DFT results

RPBE//rev-vdW-DF2 run on Ru/Si-terminated CsCl-type RuSi(110) precovered with 14.4 Si per nm², with PF3 adsorbed, slab cell with a surface area of 0.97 nm² (remark: the same calculation in rev-vdW-DF2 missed its lab check on clean surfaces; an adsorbed state may be short-lived; it binds differently on the clean surface) finished: change in adsorption energy from the clean surface (positive if weaker) = 1.07 eV
r²SCAN run on Si dangling bond with three O neighbors and an added S atom near the polar 4H-SiC/SiO2 interface, 4.6 Å from interface 1 on the amorphous SiO2 side, Si-face (0001) 4H-SiC/SiO2 interface (remark: one site in one model; shallow levels aren't counted; a lower structure may be missing) finished: stable charge with the Fermi level at the VBM of 4H-SiC = 0.00 e, stable charge with the Fermi level at the CBM of 4H-SiC = -1 e
GGA-PBEsol run on ruthenium(0001) carrying a quarter monolayer of oxygen in hcp hollows, (2×2), band of the C-C stretch of CH bonded to two C and Pt (mixed with the bend of CH bonded to two C and Pt; C-C stretch of CH3 bonded to C; the 3rd highest in wavenumber of 3 such; one mode per cell) at the reacting site after the step Pt(MeCp)Me3 → Pt(MeCp)Me2* + Me*, 1.0 nm² per periodic cell (remark: such values missed their lab check in r2SCAN+rVV10; the product may have lower forms) finished: harmonic wavenumber = 1232 cm-1
r²SCAN run on NiAl (space group Pm-3m), Si diffusing by the vacancy mechanism, Si substituting for Ni together with an Ni vacancy as the initial state, whose lowest-energy solute-vacancy complex places Si on an Al site (remark: not checked against measurements; an upper bound; activation energies built on it missed their lab check) finished: migration barrier (in all three dimensions) = 2.18 eV, top of the highest hop in which the guest moves (above the lowest guest-vacancy pair) = 1.18 eV
ωB97M-V//ωB97X-D3(BJ) (ωB97X-V for some structures) run on pre-reaction complex of the gas-phase ligand exchange WH3(O)F + AlH3 → WH4(O) + AlH2F, spin-zero state (remark: not checked against measurements) finished: enthalpy at 298 K relative to the separated reactants = -132.4 kJ/mol
LAK on r2SCAN geometries run on amorphous indium zinc oxide with an atomic In:Zn ratio of 1:1, In atom (bonded to 5 O; 3.86 Å from the defect) at an O vacancy (charge 0; the missing O was bonded to 3 In; nearest metals In at 2.0 Å, In at 2.3 Å, In at 2.6 Å, Zn at 3.2 Å and Zn at 3.3 Å) (remark: such values missed their lab check, which had only other elements; a learned potential made the glass; it may ionize in a larger cell) finished: quadrupole coupling C_Q of ¹¹⁵In = -283 MHz
PBEsol ΔSCF on r2SCAN+rVV10 geometries run on clean (-111) face of HfO2 in the monoclinic phase, C atom (bonded to N and 2 C; one of 2 alike) of intact adsorbed benzotriazole, adsorption density 0.76 nm⁻² (remark: not checked against measurements; at best metastable, as a reacted form is lower) finished: core-level C 1s binding-energy shift (relative to C bonded to N and 2 C in gaseous benzotriazole, a mean over 2 such atoms) = 0.40 eV
DD-PBE0 on HSE06 geometries run on cubic BN, defect pair of Mg incorporated on the B sublattice and H at an interstitial site, charge -1, spin 1/2, about C3v symmetry, nucleus: H with 3 B at 1.61 Å, 1 Mg at 1.67 Å and 3 N at 1.83 Å, part of the defect and with the most spin (remark: this charge is never the stable one) finished: isotropic ¹H hyperfine coupling a = 1325 MHz, axial ¹H hyperfine coupling b (A∥ = a + 2b) = 1.62 MHz, net spin on the atom (in its Voronoi cell) = 0.506 electrons